Computed values

Within r2SCAN+rVV10, an isolated slab with 6 metal-atom layers built from bulk P21/c HfO2 in the (-111) orientation (bare, doped with 1 N for O and 1 F for O per 44 Å² cell, dopants in the second cation layer) (remark: not checked against measurements; the k-mesh can miss a band edge) is found to have an IP (surface near the dopants) of 6.94 eV, an ionization energy at the surface far from the dopants of 6.85 eV, an E_vac − E_CBM at the surface near the dopants of 2.74 eV, an electron affinity of the far surface of 2.66 eV and a calculated band gap (counting any surface states) of 4.2 eV.